MnP-type iron monosulfide / r2SCAN+rVV10 / magnetic moment 0.00 Bohr magnetons per atom